DFT results

GeIrO<sub>4</sub> [R-3m, rhombohedral] / r2SCAN (remark: the magnetic order is undecided) / largest local moment: 0.17 Bohr magnetons / magnetization: 0.06 T / absolute DOS spin polarization at E<sub>F</sub>: 28 % / lowest energy among non-FM spin configurations, referenced to FM: 2 meV per magnetic atom
Li6Mn2ON2S [Pc] / r2SCAN / largest local moment: 3.50 Bohr magnetons / magnetization: 0.00 T / lowest energy among non-FM spin configurations, referenced to FM: -776 meV per magnetic atom